DFT results

We ran hybrid DFT (HSE06) on Be$_2$Hg$_2$ZnS$_5$ in I$\bar{4}$m2 (uniaxially strained by -3.6% along [110]) and found that its calculated smallest direct gap is 1.990 eV.
We ran optB86b-vdW on Y$_3$NO$_3$ in R$\bar{3}$m and found that its calculated smallest direct gap is 2.138 eV.
When TeBr3 in Cm is calculated with optB88-vdW, the calculated smallest direct gap is 1.592 eV.
When Rb$_2$PdSe$_2$ in Immm is calculated with hybrid DFT (HSE06), the calculated smallest direct gap is 2.446 eV.
When CsRbThBaS4 in P2/m (on the lattice of CsRbThPbS4) is calculated with DFT-PBEsol, the calculated smallest direct gap is 2.010 eV.
We ran HISS on CaLa$_2$ZrO$_6$ in R$\bar{3}$ and found that its calculated smallest direct gap is 6.791 eV and its m$_h$* (harmonic average over directions) is 1.720 m₀.
We ran DSH on Al$_2$PAs in Pmc2$_1$ (uniaxially strained by +0.5% along [100]) and found that its calculated smallest direct gap is 2.566 eV.
When CaZrGeO$_5$ in C2/c ((001) biaxial strain, ε = -0.8%) is calculated with hybrid DFT (HSE06), the calculated smallest direct gap is 5.749 eV.
We ran MS0 on Cs$_4$KCuO$_2$Te in P4/mmm and found that its calculated smallest direct gap is 1.307 eV.
When Ba$_2$NF in R$\bar{3}$m (pressurized to 4 GPa) is calculated with DD-RSH-CAM, the calculated smallest direct gap is 2.415 eV.
We ran DD-r2SCANH on rhombohedral germanium telluride ((0001) biaxial strain, ε = -0.5%) and found that its calculated smallest direct gap is 0.974 eV.
When SnGe5N8 in F-43m (-0.8% biaxial strain in the (001) plane) is calculated with HISS, the calculated smallest direct gap is 4.045 eV.